Simulation summary

Meep, on r2SCAN gives hexagonal niobium diboride a wire-grid extinction ratio at 365 nm of 16.6 dB and a wire-grid transmittance at 365 nm of 62 %.
Meep, on r2SCAN with the gap of HSE06 gives Li5Cd4SnSb3 (space group P-42m) (gap: HSE06, wavelength: 365, period: 100, width: 30, height: 150) a wire-grid extinction ratio at 365 nm of 51.0 dB and a wire-grid transmittance at 365 nm of 59 %.
Meep, on r2SCAN+D4 predicts that NbGaSi (space group I41/amd) has a wire-grid extinction ratio at 365 nm of 51.8 dB and a wire-grid transmittance at 365 nm of 59 %.
Meep, on r2SCAN predicts that OsW2N (space group No. 194) has a wire-grid extinction ratio at 365 nm of 51.3 dB and a wire-grid transmittance at 365 nm of 54 %.
Meep, on r2SCAN gives Al4LaCaSi4 (space group No. 164) a wire-grid extinction ratio at 365 nm of 45.8 dB and a wire-grid transmittance at 365 nm of 61 %.
Meep, on r2SCAN predicts that Ru3Pt3Ga10 (space group P-4n2) has a wire-grid extinction ratio at 365 nm of 43.7 dB and a wire-grid transmittance at 365 nm of 62 %.
Meep, on r2SCAN with the gap of HSE06 gives NiCoZr2GeSb (space group No. 160) a wire-grid extinction ratio at 365 nm of 52.1 dB and a wire-grid transmittance at 365 nm of 55 %.
Meep, on r2SCAN+U predicts that Ni4KO8 (space group No. 87) has a wire-grid extinction ratio at 365 nm of 20.9 dB and a wire-grid transmittance at 365 nm of 66 %.
Meep, on r2SCAN gives CoRe3W (space group No. 38) (gap: HSE06, wavelength: 365, period: 100, width: 30, height: 150) a wire-grid extinction ratio at 365 nm of 41.3 dB and a wire-grid transmittance at 365 nm of 64 %.
Meep, on r2SCAN gives In2Re7Y3 (space group No. 166) a wire-grid extinction ratio at 365 nm of 29.2 dB and a wire-grid transmittance at 365 nm of 66 %.
Meep, on r2SCAN+rVV10 with the gap of HSE06 gives CdHgP4 (space group No. 20) a wire-grid extinction ratio at 365 nm of 48.5 dB and a wire-grid transmittance at 365 nm of 59 %.
Meep, on r2SCAN with the gap of HSE06 gives DySb3Se6 (space group P21/m) a wire-grid extinction ratio at 365 nm of 43.4 dB and a wire-grid transmittance at 365 nm of 62 %.